DFT results

According to PBEsol on HSE06 geometries, the Zn_Al defect in aluminium nitride (charge +1, spin 1, about Cs symmetry, nucleus: Al with 4 N at 1.87 to 1.93 Å, 1.93 Å from the atom with the most spin) has a ²⁷Al quadrupolar coupling constant of 5.57 MHz and a net unpaired spin inside the atomic Voronoi polyhedron of 0.004 electrons.

According to PBEsol on HSE06 geometries, the Niᵢ defect in corundum (aluminium oxide) (charge +1, spin 1/2, about Ci symmetry, nucleus: Al with 6 O at 1.84 to 2.01 Å and 1 Ni at 2.18 Å, 2.18 Å from the atom with the most spin, mean of 2 alike) has a ²⁷Al quadrupolar coupling constant of -5.30 MHz and a net unpaired spin inside the atomic Voronoi polyhedron of -0.006 electrons.